DFT results

| crystal | space group | system | functional | remark | migration barrier in all three dimensions [eV] | highest saddle-point energy for solute jumps, relative to the most stable solute–vacancy pair [eV] |
|---|---|---|---|---|---|---|
| ScAl | Pm-3m | vacancy-mediated migration of gold, occupying the Al lattice site, associated with a missing Al atom | optB86b-vdW on r2SCAN geometries | not checked against measurements; the whole cell distorts, so it may depend on the cell's size; an upper bound; activation energies built on it missed their lab check | 2.49 | 1.72 |